Computed values

formula	space group	system	theory	remark	result
Cr2Pd9Zn	P4/mmm	Mo substituting for Cr, 1 in 8	DFT (PBEsol)	not the ground state; doubtful	net spin moment of the cell 17.79 μB
monoclinic AsS2Sb2	C2/m, monoclinic	Mo incorporated on the Sb sublattice (Mo(Sb)) (3-fold site), substituted fraction x = 1/12	DFT (r2SCAN)	-	net spin moment of the cell 3 μB; largest spin moment on one atom 2.016 μB
2H-SnS2	P-3m1	Bi substituting for Sn, 1 in 9	r2SCAN+rVV10	doubtful	net spin moment of the cell 0.924 μB
Mg2SiO4	P-3m1	Ir substituting for Mg (site 1 of 2), 1 in 12	MS2	-	net spin moment of the cell 1 μB; largest spin moment on one atom 0.804 μB